Computed values

crystal  symmetry  functional  magnetization M [μB/atom]
spinel Y$_2$CdTe$_4$  Fd$\bar{3}$m  r2SCAN meta-GGA  0.00
κ-Co$_3$AlC  Pm$\bar{3}$m  r2SCAN meta-GGA  0.57
Ti$_3$Rh$_9$Pt$_6$H$_2$ (titanium rhodium platinum hydride)  C2  r2SCAN meta-GGA  0.00
Ir$_3$In$_3$B (iridium indium boride)  P$\bar{6}$2m  r2SCAN meta-GGA  0.00